We ran DFT-r2SCAN on Ce3Al4Si6 [P-3m1] and found that its computed band gap is 0.00 eV. When wurtzite magnesium selenide (start: r²SCAN) is calculated with GW (G0W0 from r²SCAN), the computed band gap is 4.61 eV. In experiments on MgSe (zinc blende, F-43m), the band gap is 4.05 eV (300 K). When Sb2AsSe2 [C2/m, monoclinic] is calculated with evGW0, the computed band gap is 0.39 eV. When HfTaB3 [Cmcm, orthorhombic] is calculated with r²SCAN+rVV10, the computed band gap is 0.00 eV. When magnesium metastannate (MgSnO3) [R3c, rhombohedral] is calculated with DD-r²SCANH with spin-orbit coupling, the computed band gap is 5.52 eV. In the lab, MgSnO3 (phase not stated) shows an optical gap of 3.38 eV (film, direct allowed, spray-deposited from 1:1 Mg:Sn solution, annealed at 500 C, Tauc plot). When PtSc6S4 [Cmcm, orthorhombic] is calculated with DFT-HSE06, the computed band gap is 0.00 eV. We ran r²SCANh on Ag16TiSi7S24 [P1, triclinic] and found that its computed band gap is 2.18 eV. When SiO2 [Cm] is calculated with DFT-r2SCAN, the computed band gap is 6.39 eV. When SiO2 (phase not stated) is measured, the band gap is 9.0 eV (300 K). When Zn16Si17Sb31 [C2, monoclinic] (spin-restricted) is calculated with HSEsol, the computed band gap is 0.00 eV. We ran DD-RSH-CAM with spin-orbit coupling on Cs2Ag2ZrTe4 [C222, orthorhombic] and found that its computed band gap is 2.40 eV. We ran DFT-r2SCAN on LiSbTeO6 [R3, rhombohedral] and found that its computed band gap is 2.24 eV. We ran DFT-HSE06 on AgAuGa2Te2Se2 [C2] and found that its computed band gap is 0.84 eV. We ran DFT-HSE06 on TlCuThSe3 [Cmcm, orthorhombic] and found that its computed band gap is 2.42 eV. When CaZn15Nb8N24 [P1, triclinic] is calculated with r²SCANh, the computed band gap is 3.10 eV. When HgZn3S4 [Pmn21] is calculated with G0W0 with spin-orbit coupling, the computed band gap is 2.65 eV. We ran DFT-HSE06 on Mg7NbBe8Si16P32 [I-4, tetragonal] and found that its computed band gap is 0.26 eV. When BaCu2SnS4 [I222] is calculated with DFT-r2SCAN, the computed band gap is 1.13 eV. In the lab, BaCu2SnS4 (trigonal, P31) shows a band gap of 1.96 eV. When RaAl2O4 [P6_322, hexagonal] is calculated with DFT-HSE06, the computed band gap is 5.38 eV. When K3GaSe3 [P2_1/c, monoclinic] is calculated with G0W0 with spin-orbit coupling, the computed band gap is 4.00 eV. We ran DFT-HSE06 on Sc2SiS [Cmcm, orthorhombic] and found that its computed band gap is 0.00 eV. We ran DFT-HSE06 on IrMoSb4C6O6F26 [P1, triclinic] and found that its computed band gap is 2.26 eV. We ran DFT-HSE06 on Y6BiS3 [P21/m] and found that its computed band gap is 0.00 eV. When Ga2S3 [C2/c] is calculated with DFT-HSE06, the computed band gap is 3.28 eV. Experiment gives Ga2S3 (Cc) a band gap of 3.2 eV. When Pr2W2O9 [P2_1/c, monoclinic] is calculated with DFT-HSE06 (remark: 4f levels left out), the computed band gap is 4.82 eV.